DFT results

r2SCAN gives Sc6Ga2N (space group Fm-3m) a bulk modulus B<sub>0</sub> of 85 GPa.
r2SCAN predicts that the (111) surface of Sr<sub>2</sub>Ir<sub>2</sub>O<sub>7</sub> (space group Fd-3m, #227) has a non-dissociative CH<sub>4</sub> adsorption energy with the r2SCAN functional of -0.26 eV.